DFT results

When amorphous As20Te60S13Se7 is calculated with r²SCAN+rVV10 (remark: a learned potential made the glass), the harmonic specific heat at 100 K is 0.189 J g⁻¹ K⁻¹, the harmonic specific heat at 150 K is 0.215 J g⁻¹ K⁻¹, the harmonic specific heat at 200 K is 0.227 J g⁻¹ K⁻¹, the harmonic specific heat at 250 K is 0.233 J g⁻¹ K⁻¹, the harmonic specific heat at 300 K is 0.237 J g⁻¹ K⁻¹ and the harmonic specific heat at 400 K is 0.241 J g⁻¹ K⁻¹.
We ran r2SCAN on a-CuLaAl (atomic ratio Cu:La:Al = 64:23:13) (remark: a learned potential made the glass) and found that its harmonic specific heat at 500 K is 0.322 J g⁻¹ K⁻¹ and its harmonic specific heat at 600 K is 0.324 J g⁻¹ K⁻¹.
When non-crystalline Ge–Nb–Ti–O (20 at.% Ge, 9.2 at.% Nb, 2.5 at.% Ti and 68.2 at.% O) is calculated with r²SCAN+rVV10 (remark: a learned potential made the glass; the cells have voids), the harmonic specific heat at 100 K is 0.216 J g⁻¹ K⁻¹, the harmonic specific heat at 150 K is 0.317 J g⁻¹ K⁻¹, the harmonic specific heat at 200 K is 0.395 J g⁻¹ K⁻¹, the harmonic specific heat at 250 K is 0.456 J g⁻¹ K⁻¹, the harmonic specific heat at 300 K is 0.504 J g⁻¹ K⁻¹ and the harmonic specific heat at 400 K is 0.569 J g⁻¹ K⁻¹.
We ran r²SCAN+rVV10 on non-crystalline SiPTeS (atomic ratio Si:P:Te:S = 5:15:50:30) (remark: a learned potential made the glass; the alloy has partly unmixed) and found that its harmonic specific heat at 500 K is 0.303 J g⁻¹ K⁻¹ and its harmonic specific heat at 600 K is 0.306 J g⁻¹ K⁻¹.